DFT results

[optB88-vdW//rev-vdW-DF2] CH3CH2OH* → CH2CH2OH* + H* step on ruthenium(0001) carrying 3.1 preadsorbed N,N'-dimethylacetamidinate (Me-amd) ligands per nm², 1.59 nm² cell, Me-amd: N,N'-dimethylacetamidinate (remark: the same calculation in rev-vdW-DF2 missed its lab check on clean surfaces' barriers; it binds differently on the clean surface; the clean surface's cell may differ in width): E_TS(covered) − E_TS(clean), both relative to the gas phase = 0.83 eV
[optB88-vdW//rev-vdW-DF2] reaction Rh(CH2CHCHCH2)(Cp)* + O* → Rh(Cp)* + CH2CHCHCH2O* on Rh(211) precovered with 7.9 O per nm², surface cell area 1.78 nm² (remark: the same calculation in rev-vdW-DF2 missed its lab check on clean surfaces' barriers; the layer rearranges into a higher form than its reference, and a lower one may exist; the clean surface's value is doubtful; the clean surface's cell may differ in width): E_TS(covered) − E_TS(clean), both relative to the gas phase = 3.04 eV
[rev-vdW-DF2] Ir–acac bond scission in Ir(acac)(CO)2* yielding Ir(CO)2* + acac* on Ir(111) precovered by 15.5 Zn per nm², 1.61 nm² cell, acac: acetylacetonate (remark: this method missed its lab check on clean surfaces' barriers; DFT didn't follow the whole path; it binds differently on the clean surface): E_TS(covered) − E_TS(clean), both relative to the gas phase = 1.70 eV
[rev-vdW-DF2] the reaction HI* → H* + I* on Mo(110) precovered with 1.7 PhEt per nm², 1.75 nm² cell, PhEt: ethylbenzene (remark: this method missed its lab check on clean surfaces' barriers; the search may have missed a lower arrangement of the layer; the clean surface was searched harder than the layer; the saddle is mainly another motion than the bond's breaking; the clean surface's cell may differ in width; the clean surface's value is doubtful): E_TS(covered) − E_TS(clean), both relative to the gas phase = 0.07 eV